Computed values

According to optB88-vdW, rhombohedral B1 Se2 Ta2 in R3̄m, no. 166 has a DOS within ~0.2 eV of EF of 0.336 states/eV per atom. According to DFT-HSE06, tetragonal Au1 Ru5 in P4/mmm, no. 123 (on the lattice of Pt5Au) has a DOS within ~0.2 eV of EF of 0.983 states/eV per atom, a shear modulus (VRH average) of 79.53 GPa, a Young's modulus E in the Hill approximation of 198.4 GPa, a C11 of 326.2 GPa, a C12 of 32.42 GPa and a C13 of 75.76 GPa. According to DFT-HSE06, orthorhombic Co1 Cu1 Ni1 Zr1 in Pmmm, no. 47 has a DOS within ~0.2 eV of EF of 0.150 states/eV per atom, a mean Fermi velocity ⟨vF⟩ of 4.456 10⁵ m/s, a shear modulus (VRH average) of 80.13 GPa, a Young's modulus E in the Hill approximation of 208.4 GPa, a Voigt-Reuss-Hill Poisson ratio ν_VRH of 0.300 and an isotropic aggregate VP of 5.683 km/s. According to DFT-r2SCAN, monoclinic Co3 Ir1 Ni2 in P2/m, no. 10 has a DOS within ~0.2 eV of EF of 0.993 states/eV per atom, a spin polarization near EF of -56.80 %, a shear modulus (VRH average) of 78.59 GPa, a Young's modulus E in the Hill approximation of 210.0 GPa, a highest spin moment of any atom of 2.022 μ_B and a Voigt-Reuss-Hill Poisson ratio ν_VRH of 0.336. According to WC, Ni3CuAl3 in R3m has a DOS within ~0.2 eV of EF of 0.940 states/eV per atom. According to AM05, hexagonal Ag2 Ba1 Ga3 in P6/mmm, no. 191 has a DOS within ~0.2 eV of EF of 0.349 states/eV per atom. At the DFT-PBEsol level, tetragonal Cd1 Co2 Ga1 Ir2 Ti2 in P4̄m2, no. 115 shows a DOS within ~0.2 eV of EF of 0.396 states/eV per atom, a shear modulus (VRH average) of 81.60 GPa, a Young's modulus E in the Hill approximation of 217.3 GPa, a C11 of 300.4 GPa, a C12 of 148.8 GPa and a C13 of 192.3 GPa. According to HSE12s, orthorhombic Mo5 Ta3 in Imm2, no. 44 has a DOS within ~0.2 eV of EF of 0.414 states/eV per atom. According to vdW-DF2, rhombohedral Ni1 Ru3 Si4 in R3, no. 146 has a DOS within ~0.2 eV of EF of 0.653 states/eV per atom. According to DFT-r2SCAN, tetragonal Au1 Pt3 Zn4 in P4/mmm, no. 123 (+1.5% uniaxial strain along [100]) has a DOS within ~0.2 eV of EF of 0.227 states/eV per atom, an E_strain of 1.353 meV/atom and a uniaxial stress (+ tensile, − compressive) of 2.074 GPa. At the rSCAN level, orthorhombic scandium digermanide in Cmcm, no. 63 shows a DOS within ~0.2 eV of EF of 0.378 states/eV per atom. According to MN12-L, tetragonal Al5 Pt2 Ti1 in I4/mmm, no. 139 (+1.2% uniaxial strain along [100]) has a DOS within ~0.2 eV of EF of 0.278 states/eV per atom. At the DFT-r2SCAN level, Pt3Co5Pd2 in P3m1 (on the lattice of Fe3Co5Pd2) shows a DOS within ~0.2 eV of EF of 0.845 states/eV per atom, a spin polarization near EF of -66.16 % and a highest spin moment of any atom of 2.149 μ_B. At the DFT-PBEsol level, MnRh2Al4 in R-3m shows a DOS within ~0.2 eV of EF of 0.347 states/eV per atom, a spin polarization near EF of -20.82 %, a highest spin moment of any atom of 2.935 μ_B, a magnetocrystalline anisotropy energy E_MCA (positive favors an easy axis) of 0.005 meV/atom, a magnetocrystalline anisotropy energy density (positive for an easy axis) of 0.056 MJ/m³ and a M_orb for the most magnetic atomic species of 0.027 μ_B. At the HSEsol level, orthorhombic Au1 Pd1 V1 in Pmmm, no. 47 shows a DOS within ~0.2 eV of EF of 0.404 states/eV per atom. According to GAM, Ca3Y in Cmmm has a DOS within ~0.2 eV of EF of 1.837 states/eV per atom and a mean Fermi velocity ⟨vF⟩ of 1.758 10⁵ m/s. According to HSE03, Y5CoHg4 in P4/mmm (at 2 GPa) has a DOS within ~0.2 eV of EF of 0.556 states/eV per atom, a spin polarization near EF of 0.35 % and a highest spin moment of any atom of 1.785 μ_B. At the DFT (LDA) level, tetragonal Al4 Hf1 Ir5 in P4/mmm, no. 123 shows a DOS within ~0.2 eV of EF of 0.231 states/eV per atom. At the TM level, V5Ir in Cmmm (+1.5% biaxial strain in the (100) plane) shows a DOS within ~0.2 eV of EF of 0.841 states/eV per atom. According to DFT (LDA), tetragonal Ir5 Pd1 in P4/mmm, no. 123 (on the lattice of Pt5Pd) has a DOS within ~0.2 eV of EF of 1.131 states/eV per atom. At the WC level, tetragonal indium bismuthide in P4/nmm, no. 129 (+1.5% biaxial strain in the (100) plane) shows a DOS within ~0.2 eV of EF of 0.283 states/eV per atom and a mean Fermi velocity ⟨vF⟩ of 6.597 10⁵ m/s. At the LAK level, LaSrZn2Sn2 in P-3m1 shows a DOS within ~0.2 eV of EF of 0.360 states/eV per atom. At the r²SCAN-L level, tetragonal Ca1 Mn2 Sn2 in I4/mmm, no. 139 (remark: not the ground state) shows a DOS within ~0.2 eV of EF of 0.688 states/eV per atom, a spin polarization near EF of -17.16 % and a highest spin moment of any atom of 2.889 μ_B. At the SOGGA11 level, trigonal ordered Zr₁.₅Ti₀.₅CSn in P3m1, no. 156 shows a DOS within ~0.2 eV of EF of 0.452 states/eV per atom. At the AM05 level, W3Au in Pm-3n (+0.8% uniaxial strain along [111]) (remark: doubtful) shows a DOS within ~0.2 eV of EF of 0.624 states/eV per atom. At the DFT-PBEsol level, RhSbS in Pmn21 (+0.75% uniaxial strain along [100]) shows a DOS within ~0.2 eV of EF of 0.044 states/eV per atom, an E_strain of 0.404 meV/atom and a uniaxial stress (+ tensile, − compressive) of 1.003 GPa. According to DFT-r2SCAN, cubic Nb1 Rh1 V4 in F4̄3m, no. 216 (+1.5% uniaxial strain along [001]) has a DOS within ~0.2 eV of EF of 1.223 states/eV per atom, an E_strain of 1.698 meV/atom and a uniaxial stress (+ tensile, − compressive) of 2.516 GPa. According to rMS-RPBEl, Ru3CuAl6 in P3m1 has a DOS within ~0.2 eV of EF of 0.480 states/eV per atom. According to DFT-PBEsol, tetragonal Te4 Ti5 in I4/m, no. 87 (at 1.5 GPa) has a DOS within ~0.2 eV of EF of 0.717 states/eV per atom. According to DFT-r2SCAN, ScAg4Sn in F-43m has a DOS within ~0.2 eV of EF of 0.682 states/eV per atom. According to AM05, Ti4O5 in I4/m (+3% uniaxial strain along [001]) has a DOS within ~0.2 eV of EF of 0.406 states/eV per atom. According to DFT-r2SCAN, monoclinic C4 Hf1 Ta1 W2 in C2/m, no. 12 has a DOS within ~0.2 eV of EF of 0.238 states/eV per atom.